Calculated properties

harmonic transition-state theory on RPBE//rev-vdW-DF2 gives the reaction RhCp(CO)2* → Rh(cyclo[CCHCHCHCH])(CO)2* + H* on Rh(111) precovered with 5.7 NH per nm² (1.57 nm² cell) (remark: may be too fast, as any rise to the separated fragments isn't counted) a log₁₀ of the forward rate constant kf (s⁻¹) at 200 °C of -3.2, a log₁₀ of the forward rate constant kf (s⁻¹) at 300 °C of -0.4, a log₁₀ of the forward rate constant kf (s⁻¹) at 400 °C of 1.5 and a log10 of the reactive sticking coefficient at 300 °C, neglecting site blocking by the layer of -15.0. harmonic transition-state theory on rev-vdW-DF2 gives the bond scission of adsorbed CH₃ that gives CH₂* and H* on molybdenum (110) (remark: this method missed its lab check on barriers) a log₁₀ of the forward rate constant kf (s⁻¹) at 200 °C of 7.5, a log₁₀ of the forward rate constant kf (s⁻¹) at 300 °C of 8.5, a log₁₀ of the forward rate constant kf (s⁻¹) at 400 °C of 9.2 and a lg(k_rev/s⁻¹) at 300 °C, site-normalised, unit coverages of 4.7. harmonic transition-state theory on rev-vdW-DF2 predicts that the reaction Ru(dmpd)2* → Ru(dmpd)* + dmpd* on Ru(10-15) (dmpd: 2,4-dimethylpentadienyl) (remark: this method missed its lab check on barriers; DFT didn't follow the whole path) has a log₁₀ of the forward rate constant kf (s⁻¹) at 200 °C of 10.7, a log₁₀ of the forward rate constant kf (s⁻¹) at 300 °C of 11.0, a log₁₀ of the forward rate constant kf (s⁻¹) at 400 °C of 11.2, a lg(k_rev/s⁻¹) at 300 °C, site-normalised, unit coverages of -8.9 and a log10 of the reaction probability per incident gas molecule at 300 °C of 0.0. harmonic transition-state theory on RPBE//rev-vdW-DF2 predicts that C₂H₆* → C₂H₅* + H* on the Al-terminated θ-CuAl₂(001) surface has a log₁₀ of the forward rate constant kf (s⁻¹) at 200 °C of -4.2, a log₁₀ of the forward rate constant kf (s⁻¹) at 300 °C of -1.5, a log₁₀ of the forward rate constant kf (s⁻¹) at 400 °C of 0.4, a lg(k_rev/s⁻¹) at 300 °C, site-normalised, unit coverages of 2.6 and a log10 of the reaction probability per incident gas molecule at 300 °C of -16.0.